Computed values

Cr₂NbMoN₄ (P3m1, no. 156) | r²SCAN | volume: 9.2 Å³ per atom
TiIrO₄ (Pmn2₁, no. 31) | GGA-PBEsol | volume: 10.5 Å³ per atom